First-principles data

formula, symmetry, system, method, remark, result
CaAg3Ga3, P21/m, -, HSE12s, -, density of states within about 0.4 eV of the Fermi level 0.320 states/eV per atom
Zr₇C₃N₄, Cm, "neutral C vacancy (site 2 of 3), 42-atom simulation cell", hybrid DFT (HSE06), -, density of states within about 0.4 eV of the Fermi level 0.222 states/eV per atom
PtYMg₅, Cmcm, -, optB88-vdW, -, density of states within about 0.4 eV of the Fermi level 0.462 states/eV per atom
A15 AlMo₃, -, -, DFT (r2SCAN), -, density of states within about 0.4 eV of the Fermi level 0.426 states/eV per atom
RhFeS₄, P2₁/c, "neutral S vacancy (next to 2 Fe, 1 Rh and 1 S), 24-atom simulation cell", hybrid DFT (HSE06), -, density of states within about 0.4 eV of the Fermi level 0.296 states/eV per atom
TiSc₄N₅, I4/mmm, "neutral Ti vacancy, 50-atom simulation cell", DFT (PBEsol), -, density of states within about 0.4 eV of the Fermi level 0.081 states/eV per atom
Ta6CrAlC4, P-6m2, -, hybrid DFT (HSE06), -, density of states within about 0.4 eV of the Fermi level 0.224 states/eV per atom
ordered PdIn₀.₇₅Al₀.₂₅, R3, "substitutional Cd impurity at the In site, site fraction 1/12", HISS, -, density of states within about 0.4 eV of the Fermi level 0.275 states/eV per atom
WTaS₂Se₂, R3m, -, r2SCAN+rVV10, -, density of states within about 0.4 eV of the Fermi level 0.348 states/eV per atom
TaW, P4/nmm, "Nb substituting for Ta, 1 in 16", r2SCAN+SOC, -, density of states within about 0.4 eV of the Fermi level 0.720 states/eV per atom
NiPd₂VGe₂, P2₁/m, -, PBEsol+SOC, -, density of states within about 0.4 eV of the Fermi level 0.614 states/eV per atom
cubic Laves phase Co₂Sc, -, "neutral Co vacancy, 24-atom simulation cell", HSEsol, "doubtful: the cells may be in different spin or electronic states, so their differences needn't come from the stated change", density of states within about 0.4 eV of the Fermi level 0.407 states/eV per atom; spin polarisation near the Fermi level -14.08 %; net spin moment of the cell 17.37 μB; largest spin moment on one atom 1.833 μB
GaZnMg₆, Fmmm, "substitutional Sn impurity at the Mg site (next to 2 Ga, 8 Mg and 2 Zn), site fraction 1/24", optB88-vdW, -, density of states within about 0.4 eV of the Fermi level 0.387 states/eV per atom
Ga₂MnSbO₈, Cmmm, "substitutional In impurity at the Ga site, site fraction 1/4", HISS, "doubtful: the cells may differ in a second way, such as a distortion that only some of them made, so their differences needn't come from the stated change", density of states within about 0.4 eV of the Fermi level 0.000 states/eV per atom; largest spin moment on one atom 2.781 μB
Ni₅Co₄Fe₄, I4/m, "neutral Ni vacancy (next to 4 Fe and 8 Ni), 26-atom simulation cell", DFT (PBEsol), -, density of states within about 0.4 eV of the Fermi level 0.977 states/eV per atom; spin polarisation near the Fermi level -51.01 %; net spin moment of the cell 39.93 μB; largest spin moment on one atom 2.768 μB
Heusler AlCu₂Hf, -, "neutral Cu vacancy, 32-atom simulation cell", DFT (r2SCAN), -, density of states within about 0.4 eV of the Fermi level 0.277 states/eV per atom